Simulation summary

At the r2SCAN meta-GGA level, the 36 Zn atoms in amorphous In-Zn mixed oxide with a molar In-to-Zn ratio of 1:1 (defect-free, quenched sample 7) (remark: such values missed their lab check; a learned potential made the glass) shows a mean size of the quadrupole coupling C_Q of ⁶⁷Zn (over all) of 20.7 MHz and a mean size of the quadrupole coupling C_Q of ⁶⁷Zn (over the 35 bonded to 4 O) of 20.4 MHz.

According to r2SCAN meta-GGA, the 60 Zn atoms in amorphous In-Zn oxide (In:Zn = 1:5) (defect-free, quenched sample 6) (remark: such values missed their lab check; a learned potential made the glass) has a mean size of the quadrupole coupling C_Q of ⁶⁷Zn (over all) of 20.7 MHz, a mean size of the quadrupole coupling C_Q of ⁶⁷Zn (over the 5 bonded to 3 O) of 50.6 MHz, a mean size of the quadrupole coupling C_Q of ⁶⁷Zn (over the 50 bonded to 4 O) of 18.5 MHz and a mean size of the quadrupole coupling C_Q of ⁶⁷Zn (over the 5 bonded to 5 O) of 13.3 MHz.